When magnesium indium telluride in #82 is calculated with a model fitted to full electron-phonon transport (PBEsol, on bands fitted to HSE06's, with spin-orbit coupling), the maximum p-type power factor (direction-averaged, from a model fitted to full matrix elements) is 12 μW/(cm K²).

We ran a model fitted to full electron-phonon transport (PBEsol, on bands fitted to HSE06's, with spin-orbit coupling) on Mg2Al2Se5 in #164 and found that its maximum p-type power factor (direction-averaged, from a model fitted to full matrix elements) is 2.1 μW/(cm K²).

We ran a model fitted to full electron-phonon transport (PBEsol, on bands fitted to HSE06's, with spin-orbit coupling) on AgCdInS3 in #8 (remark: not converged) and found that its maximum p-type power factor (direction-averaged, from a model fitted to full matrix elements) is 11 μW/(cm K²).

When chalcopyrite cadmium germanium phosphide is calculated with a model fitted to full electron-phonon transport (PBEsol, on bands fitted to HSE06's, with spin-orbit coupling), the maximum p-type power factor (direction-averaged, from a model fitted to full matrix elements) is 15 μW/(cm K²).

We ran a model fitted to full electron-phonon transport (PBEsol, on bands fitted to HSE06's, with spin-orbit coupling) on tetragonal BaO2 in I4/mmm (carriers: holes) and found that its maximum p-type power factor (direction-averaged, from a model fitted to full matrix elements) is 2.6 μW/(cm K²).

When AgMg2InTe4 in #121 (carriers: holes) is calculated with a model fitted to full electron-phonon transport (PBEsol, on bands fitted to HSE06's, with spin-orbit coupling), the maximum p-type power factor (direction-averaged, from a model fitted to full matrix elements) is 12 μW/(cm K²).

We ran a model fitted to full electron-phonon transport (PBEsol, on bands fitted to HSE06's) on T2-MgAl2C2 in #164 and found that its maximum p-type power factor (direction-averaged, from a model fitted to full matrix elements) is 24 μW/(cm K²).

When Cd4BeTe5 in I-4 is calculated with a model fitted to full electron-phonon transport (PBEsol, on bands fitted to HSE06's, with spin-orbit coupling), the maximum p-type power factor (direction-averaged, from a model fitted to full matrix elements) is 13 μW/(cm K²).

We ran a model fitted to full electron-phonon transport (PBEsol, on bands fitted to HSE06's, with spin-orbit coupling) on Ba2OTe in #129 and found that its maximum p-type power factor (direction-averaged, from a model fitted to full matrix elements) is 4.9 μW/(cm K²).

We ran a model fitted to full electron-phonon transport (PBEsol, on bands fitted to HSE06's, with spin-orbit coupling) on ZnSc2S4 in #227 and found that its maximum p-type power factor (direction-averaged, from a model fitted to full matrix elements) is 7.9 μW/(cm K²).

We ran a model fitted to full electron-phonon transport (PBEsol, on bands fitted to HSE06's, with spin-orbit coupling) on Sr2SiSe2S2 in #40 and found that its maximum p-type power factor (direction-averaged, from a model fitted to full matrix elements) is 2.1 μW/(cm K²) and its optimal orientation-averaged n-type S²σ from a model fitted to full e-ph matrix elements is 3.2 μW/(cm K²).

When NaCl-type barium monoxide is calculated with a model fitted to full electron-phonon transport (PBEsol, on bands fitted to HSE06's, with spin-orbit coupling), the maximum p-type power factor (direction-averaged, from a model fitted to full matrix elements) is 6.5 μW/(cm K²).

When MgSnP2 in #122 (carriers: holes) is calculated with a model fitted to full electron-phonon transport (PBEsol, on bands fitted to HSE06's, with spin-orbit coupling), the maximum p-type power factor (direction-averaged, from a model fitted to full matrix elements) is 12 μW/(cm K²).

When SrTiN2 in #129 is calculated with a model fitted to full electron-phonon transport (PBEsol, on bands fitted to HSE06's, with spin-orbit coupling), the maximum p-type power factor (direction-averaged, from a model fitted to full matrix elements) is 30 μW/(cm K²).

We ran a model fitted to full electron-phonon transport (PBEsol, on bands fitted to HSE06's, with spin-orbit coupling) on CdZnGe2P4 in #82 and found that its maximum p-type power factor (direction-averaged, from a model fitted to full matrix elements) is 25 μW/(cm K²).